Computed values

tetragonal Hf5Si4 in P41212, Ni at infinite dilution by r²SCAN → solution energy of Ni on the Si site 0.54 eV, enthalpy of solution of Ni substituting for Si at the solubility limit 1.62 eV, relaxation volume of Ni on the Si site -0.1 Å3